## BaAg2Al (No. 166)
DFT (r2SCAN) results
orbital-resolved DOS at EF for Ba 5d (eV⁻¹ per Ba atom): 0.63
orbital-resolved DOS at EF for Ag 4d (eV⁻¹ per Ag atom): 0.068
orbital-resolved DOS at EF for Al 3p (eV⁻¹ per Al atom): 0.88

## Zr2MnFe (No. 123)
DFT (r2SCAN) results
site-projected magnetic moment of Zr: -0.55 μ_B
site-projected magnetic moment of Mn: 3.57 μ_B
site-projected magnetic moment of Fe: 1.89 μ_B

## NaSr2PuTe4 (No. 10)
r2SCAN+rVV10 results
average QTAIM atomic volume of Na: 10.1 Å3
average QTAIM atomic volume of Sr: 20.4 Å3
average QTAIM atomic volume of Pu: 23.8 Å3
average QTAIM atomic volume of Te: 50.4 Å3

## Rh3Zn2In2 (No. 12)
DFT (r2SCAN) results
interband contribution to ε2 at 0.5 eV: 35
interband contribution to ε2 at 0.75 eV: 25
interband contribution to ε2 at 1 eV: 22
interband contribution to ε2 at 1.25 eV: 20
interband contribution to ε2 at 1.5 eV: 19
interband contribution to ε2 at 2 eV: 16

## MgAl2Si2 (P-3m1)
DFT (r2SCAN) results
density of states at the Fermi level: 0.13 per eV per atom

## Tm2Si2O7 (No. 2)
DFT (r2SCAN) results
average electron effective mass: 0.52 mₑ

## SrNi4B (P6/mmm)
DFT (r2SCAN) results
spectral width of the hyperbolic regime: 0.00 eV
average interband contribution to Im(ε) in the 800–2500 nm range: 38

## Na3HfV2S6 (No. 12)
DFT (r2SCAN) results
theoretical electronic band gap: 0.45 eV

## InAsO4 (No. 141)
DFT (r2SCAN) results
n-type DOS effective mass: 0.26 mₑ
effective density of states in the conduction band at 300 K: 3.3e+18 cm^-3
energy offset of the second conduction band from the first: 2.83 eV
effective mass of holes: 4.3 mₑ
density-of-states mass md* for holes: 6.1 mₑ
effective density of states for holes at T = 300 K: 3.7e+20 cm^-3

## Y2Au2GeSi (P3m1)
DFT (r2SCAN) results
free-carrier plasma energy without interband screening: 2.11 eV
lowest bare plasma energy over all polarisations: 1.57 eV
lowest plasmon excitation energy: 14.46 eV
localised surface plasmon Q factor (−ε1/ε2) for 633 nm light: 0.04
fraction of incident sunlight absorbed by an opaque specimen: 45 %
VLT (10 nm film): 20 %

## β-Ta2H
DFT (r2SCAN) results
tantalum electric field gradient (Vzz): -8.95 ×10²¹ V/m²
ηQ(Ta): 0.55
Ta quadrupolar coupling magnitude: 686 MHz
highest Ta NQR frequency: 142 MHz
hydrogen electric field gradient (Vzz): -0.47 ×10²¹ V/m²
ηQ(H): 0.33

## C14H12ClCoN11 (P21)
r2SCAN+rVV10 results
average QTAIM atomic volume of Co: 9.5 Å3
average QTAIM atomic volume of C: 9.0 Å3
average QTAIM atomic volume of N: 14.8 Å3
average QTAIM atomic volume of H: 5.3 Å3
average QTAIM atomic volume of Cl: 34.2 Å3